lead zinc telluride (PbZn6Te7) [R3m] by WC (remark: doubtful: it includes the strain energy of another functional's geometry) -> ΔEf -0.21 eV per atom